First-principles data

| Crystal | Symmetry | Functional | Cell volume per atom [Å³/atom] |
|---|---|---|---|
| MoTiMgO6 | P3, No. 143 | r2SCANh | 11 |